HSE06 hybrid DFT run on Co2Fe (C2/m, monoclinic), (1 1 0) face, film thickness 13.6 Å finished: magnetic moment = 2.32 μB/atom
DFT (PBEsol) run on Pt3Co3Re2MnV3 (P-1, triclinic) (remark: doubtful: it relaxed to a cell whose proportions differ from the given one's by over 8%) finished: magnetic moment = 0.17 μB/atom
HSE06 hybrid DFT run on NiCo4 (Immm, orthorhombic) (remark: doubtful: the cells may be in different spin or electronic states, so their differences needn't come from the stated change) finished: magnetic moment = 1.68 μB/atom
DFT (PBEsol) run on Cr2ReO6 (P42/mnm, tetragonal) finished: magnetic moment = 0.78 μB/atom
HSE06 hybrid DFT run on IrRb4O4 (C2/m, monoclinic), (0 1 0) face, film thickness 6.5 Å (remark: doubtful: two programs disagree under PBEsol) finished: magnetic moment = 0.33 μB/atom
rSCAN run on ZnAlMn2 (P4/mmm, tetragonal) finished: magnetic moment = 1.73 μB/atom
vdW-DF-C09 run on Co2PtNi8 (C2/m), (001) surface, 10.7 Å film finished: magnetic moment = 0.83 μB/atom
M06-SX run on RhRb3CsO4 (Cm, monoclinic) finished: magnetic moment = 0.33 μB/atom
BEEF-vdW run on Co2Al5 (R-3m) finished: magnetic moment = 0.18 μB/atom
r2SCAN meta-GGA run on Ga2Ni5Fe (I4/mmm, tetragonal), (1 0 0) face, film thickness 3.7 Å finished: magnetic moment = 0.68 μB/atom
HSE06 hybrid DFT run on RhNbSb (F-43m, cubic) finished: magnetic moment = 0.33 μB/atom
DFT (PBEsol) run on Pt3Ni3Fe4V2 (I4/mmm, tetragonal) finished: magnetic moment = 1.02 μB/atom
r2SCAN meta-GGA run on Al2Ni2PtCo (P4mm, tetragonal), (1 1 0) face, film thickness 6.0 Å finished: magnetic moment = 0.36 μB/atom
DFT (PBEsol) run on CeTeCl (P4/nmm, tetragonal), (0 0 1) face, film thickness 8.1 Å finished: magnetic moment = 0.33 μB/atom
DFT (PBEsol) run on MnFe2Ni2 (R-3m), (0001) surface, 8.0 Å film finished: magnetic moment = 1.83 μB/atom
AM05 run on SrMnF6 (R-3m) finished: magnetic moment = 0.38 μB/atom
BLYP run on Pd3Au4Fe2 (C2/m, monoclinic) finished: magnetic moment = 0.77 μB/atom
HSE06 hybrid DFT run on ZrCo2Ni4, (101) film, about 11 Å thick (on the ordered crystal's own axes) finished: magnetic moment = 0.85 μB/atom
HSE12s run on CoTaZrSi2 (I-4m2, tetragonal), (1 0 0) face, film thickness 7.5 Å finished: magnetic moment = 0.25 μB/atom
DFT (PBEsol) run on NiCuSrF6 (C2, monoclinic), (1 0 0) face, film thickness 5.4 Å (remark: doubtful: two programs disagree under PBEsol) finished: magnetic moment = 0.33 μB/atom
v2-sregTM run on Pt2Ti, (010)-cut slab, ≈8 Å thick, Pt → Ag substitution at the outermost Pt sites finished: magnetic moment = 0.20 μB/atom
TM run on FeMnCaC2 (Fdd2, orthorhombic) finished: magnetic moment = 0.14 μB/atom
HSE06 hybrid DFT run on Al5Co4Ru, (101)-cut slab, ~11 Å thick ({510} of the parent cubic lattice), outermost Al replaced by Ge finished: magnetic moment = 0.32 μB/atom
BEEF-vdW run on HoOH (F-43m, cubic) finished: magnetic moment = 1.33 μB/atom
r2SCAN meta-GGA run on AlAgCo2 (P-6m2, hexagonal) finished: magnetic moment = 0.74 μB/atom
r2SCAN meta-GGA run on Mn2CoRh5Al8 (I4/mmm) finished: magnetic moment = 0.33 μB/atom
AM05 run on Al3Fe2Mn, (101)-cut slab, ~8 Å thick ({310} of the parent cubic lattice), outermost Al replaced by Ga finished: magnetic moment = 0.75 μB/atom
HSE06 hybrid DFT run on CoCr3Te8 (C2/m, monoclinic), 2D slab, layer number N = 1 finished: magnetic moment = 0.70 μB/atom
r2SCAN meta-GGA run on Co2CaB2N (I4/mmm, tetragonal) finished: magnetic moment = 0.16 μB/atom
r²SCAN+D3(BJ)+SOC run on CdI2-type VBr2 (P-3m1, trigonal), 2D slab, layer number N = 1 (remark: not the ground state) finished: magnetic moment = 1.00 μB/atom
r2SCAN meta-GGA run on Cr2LaP2 (I4/mmm, tetragonal), (1 0 1) face, film thickness 3.6 Å finished: magnetic moment = 1.73 μB/atom
HSE06 hybrid DFT run on KH2MnPO5 (Pmn21, orthorhombic), (1 0 0) face, film thickness 5.7 Å (remark: not the ground state) finished: magnetic moment = 0.50 μB/atom